Q: What does r2SCAN+rVV10 on r2SCAN geometries give for amorphous ZrO2 with one added Na atom (charge q = +1, average of all cells) (remark: not checked against measurements; a learned potential made the glass; a lower path may be missing)?
A: The activation barrier for moving 10 Å from the ground-state site is 3.09 eV.

Q: What does PBEsol on r2SCAN geometries give for amorphous InGaZnO4 with one added Al atom (charge q = +3, average of all cells) (remark: not checked against measurements; a learned potential made the glass; a lower path may be missing)?
A: The activation barrier for moving 10 Å from the ground-state site is 3.15 eV.

Q: What does DD-PBE0 on r2SCAN geometries give for an extra Ni atom in hydrogenated amorphous silicon nitride (SiN:H) with 20% H (charge 0, mean over cells) (remark: not checked against measurements; the glass is a bond-switching model; an electronic state is unsure)?
A: The activation barrier for moving 10 Å from the ground-state site is 1.99 eV.

Q: What does HSE06 on r2SCAN geometries give for amorphous InGaZnO4 with one added Sb atom (charge q = +5, average of all cells) (remark: not checked against measurements; a learned potential made the glass; a saddle is unconfirmed; a lower path may be missing)?
A: The activation barrier for moving 10 Å from the ground-state site is 5.79 eV.

Task: estimate the PBEsol on r2SCAN geometries result for an interstitial Mg atom in hydrogenated amorphous silicon containing 10 at.% hydrogen (charge q = 0, average of all cells) (remark: not checked against measurements; a learned potential made the glass; a saddle is unconfirmed; charge or spin leaves the guest in some cells; may be too low, as a lower state was found).
Answer: activation barrier for moving 10 Å from the ground-state site 1.78 eV

Task: estimate the r2SCAN meta-GGA result for borosilicate glass (4 B : 15 Si) with a single Mo interstitial (charge q = +1, average of all cells) (remark: not checked against measurements; the glass is a bond-switching model).
Answer: activation barrier for moving 10 Å from the ground-state site 0.63 eV

Task: estimate the r2SCAN+rVV10 on r2SCAN geometries result for a single Na impurity in porous organosilicate glass (SiCOH) with methyl groups numbering two-thirds of the Si atoms (charge q = 0, average of all cells) (remark: not checked against measurements; the glass is a bond-switching model).
Answer: activation barrier for moving 10 Å from the ground-state site 0.26 eV

Task: estimate the r2SCAN+rVV10 on r2SCAN geometries result for an extra Cu atom in densified amorphous SiO2 (charge +1, mean over cells) (remark: not checked against measurements; the glass is a bond-switching model).
Answer: activation barrier for moving 10 Å from the ground-state site 0.71 eV

Task: estimate the PBEsol on r2SCAN geometries result for an extra Ru atom in amorphous HfO2 (charge +2, mean over cells) (remark: not checked against measurements; a learned potential made the glass; a lower path may be missing; a saddle is unconfirmed; an electronic state is unsure).
Answer: activation barrier for moving 10 Å from the ground-state site 3.15 eV

Task: estimate the HSE06 on r2SCAN geometries result for amorphous TiO2 with one added La atom (charge q = +3, average of all cells) (remark: not checked against measurements; a learned potential made the glass; a lower path may be missing).
Answer: activation barrier for moving 10 Å from the ground-state site 4.48 eV

Q: What does DD-PBE0 on r2SCAN geometries give for amorphous Al3O3N with one added Al atom (charge q = +3, average of all cells) (remark: not checked against measurements; a learned potential made the glass; a lower path may be missing)?
A: The activation barrier for moving 10 Å from the ground-state site is 2.93 eV.

Q: What does PBEsol on r2SCAN geometries give for an isolated Na atom dissolved in a-SiOC (9% C, no H) (charge q = +1, average of all cells) (remark: not checked against measurements; the glass is a bond-switching model)?
A: The activation barrier for moving 10 Å from the ground-state site is 0.56 eV.

Q: What does HSE06 on r2SCAN geometries give for amorphous SiOₓ (x = 1.5) containing one interstitial Sn atom (charge q = 0, average of all cells) (remark: not checked against measurements; the glass is a bond-switching model; an electronic state is unsure)?
A: The activation barrier for moving 10 Å from the ground-state site is 1.65 eV.

Task: estimate the r2SCAN meta-GGA result for an interstitial Co atom in amorphous hydrogenated silicon carbonitride, a-SiCN:H, containing 39 at.% H (charge q = +1, average of all cells) (remark: not checked against measurements; the glass is a bond-switching model).
Answer: activation barrier for moving 10 Å from the ground-state site 1.61 eV

Q: What does r2SCAN meta-GGA give for an extra Ru atom in methyl-doped organosilicate glass (SiCOH) at one CH3 to three Si (charge q = +1, average of all cells) (remark: not checked against measurements; the glass is a bond-switching model)?
A: The activation barrier for moving 10 Å from the ground-state site is 0.63 eV.

Task: estimate the HSE06 on r2SCAN geometries result for an extra K atom in amorphous sp²-bonded BN (charge q = +1, average of all cells) (remark: not checked against measurements; the glass is a bond-switching model; the guest binds to a flaw of the glass in some cells; may be too low, as a lower state was found; a saddle is unconfirmed; a lower path may be missing).
Answer: activation barrier for moving 10 Å from the ground-state site 3.38 eV

Q: What does HSE06 on r2SCAN geometries give for an extra Co atom in fluorosilicate glass (SiOF) with 7% F (charge 0, mean over cells) (remark: not checked against measurements; the glass is a bond-switching model)?
A: The activation barrier for moving 10 Å from the ground-state site is 1.17 eV.

Q: What does DD-PBE0 on r2SCAN geometries give for an extra Al atom in amorphous TiSi2O6 (charge +3, mean over cells) (remark: not checked against measurements; a learned potential made the glass)?
A: The activation barrier for moving 10 Å from the ground-state site is 3.08 eV.

Q: What does r2SCAN meta-GGA give for an interstitial Sr atom in amorphous hydrogenated silicon carbonitride, a-SiCN:H, containing 39 at.% H (charge q = 0, average of all cells) (remark: not checked against measurements; the glass is a bond-switching model; a lower path may be missing)?
A: The activation barrier for moving 10 Å from the ground-state site is 2.63 eV.

Task: estimate the r2SCAN meta-GGA result for amorphous MgAl2O4 with one added Na atom (charge q = +1, average of all cells) (remark: not checked against measurements; a learned potential made the glass).
Answer: activation barrier for moving 10 Å from the ground-state site 2.48 eV

Task: estimate the r2SCAN+rVV10 on r2SCAN geometries result for amorphous WO3 with one added Li atom (charge q = +1, average of all cells) (remark: not checked against measurements; a learned potential made the glass).
Answer: activation barrier for moving 10 Å from the ground-state site 0.85 eV

Task: estimate the r2SCAN+rVV10 on r2SCAN geometries result for an extra Al atom in PSG with P:Si = 1:8 (charge q = 0, average of all cells) (remark: not checked against measurements; the glass is a bond-switching model; a saddle is unconfirmed; charge or spin leaves the guest in some cells; a lower path may be missing).
Answer: activation barrier for moving 10 Å from the ground-state site 6.20 eV

Q: What does r2SCAN+rVV10 on r2SCAN geometries give for amorphous Si3N4 with one added Ir atom (charge q = +1, average of all cells) (remark: not checked against measurements; a learned potential made the glass; the guest binds to a flaw of the glass in some cells; a lower path may be missing)?
A: The activation barrier for moving 10 Å from the ground-state site is 3.99 eV.

Q: What does HSE06 on r2SCAN geometries give for amorphous CaMgSi2O6 with one added Cu atom (charge q = 0, average of all cells) (remark: not checked against measurements; a learned potential made the glass)?
A: The activation barrier for moving 10 Å from the ground-state site is 1.35 eV.

Task: estimate the DD-PBE0 on r2SCAN geometries result for amorphous La2O3 with one added Al atom (charge q = +3, average of all cells) (remark: not checked against measurements; a learned potential made the glass; may be too low, as a lower state was found; a lower path may be missing).
Answer: activation barrier for moving 10 Å from the ground-state site 5.73 eV

Q: What does DD-PBE0 on r2SCAN geometries give for amorphous Hf2Si2O5N2 with one added Ru atom (charge q = 0, average of all cells) (remark: not checked against measurements; a learned potential made the glass)?
A: The activation barrier for moving 10 Å from the ground-state site is 2.72 eV.

Q: What does r2SCAN meta-GGA give for an extra Sb atom in hydrogenated amorphous silicon carbonitride (SiCN:H) with 39% H (charge 0, mean over cells) (remark: not checked against measurements; the glass is a bond-switching model; charge or spin leaves the guest in some cells)?
A: The activation barrier for moving 10 Å from the ground-state site is 2.65 eV.

Q: What does r2SCAN+rVV10 on r2SCAN geometries give for amorphous MgAl2O4 with one added Cu atom (charge q = +1, average of all cells) (remark: not checked against measurements; a learned potential made the glass)?
A: The activation barrier for moving 10 Å from the ground-state site is 1.76 eV.

Q: What does DD-PBE0 on r2SCAN geometries give for an extra Al atom in hydrogenated amorphous silicon carbide (SiC:H) with 42% H (charge +1, mean over cells) (remark: not checked against measurements; the glass is a bond-switching model; a lower path may be missing)?
A: The activation barrier for moving 10 Å from the ground-state site is 3.12 eV.

Q: What does DD-PBE0 on r2SCAN geometries give for amorphous Ta2O5 with one added Cu atom (charge q = +1, average of all cells) (remark: not checked against measurements; a learned potential made the glass)?
A: The activation barrier for moving 10 Å from the ground-state site is 0.88 eV.

Task: estimate the PBEsol on r2SCAN geometries result for amorphous Al2O3 with one added Rh atom (charge q = +1, average of all cells) (remark: not checked against measurements; a learned potential made the glass; a lower path may be missing).
Answer: activation barrier for moving 10 Å from the ground-state site 2.69 eV

Task: estimate the DD-PBE0 on r2SCAN geometries result for amorphous Al2O3 with one added Be atom (charge q = +2, average of all cells) (remark: not checked against measurements; a learned potential made the glass).
Answer: activation barrier for moving 10 Å from the ground-state site 2.60 eV